Computed values

According to rev-vdW-DF2, the band of the N-H stretch of NH bonded to C and Hf (one mode per cell) at the reacting site after the step O-HfCl3* + MeNH2 → O-HfCl2(NHMe)* + HCl (earlier: HfCl4 binds at O-H and loses Cl as HCl) on alpha-cristobalite SiO2 (101) surface carrying 4.9 × 10¹⁴ single silanols/cm² (1.6 nm² cell) (remark: the product may have lower forms) has a mean length of the bonds involved in the stretch of 1.027 angstrom.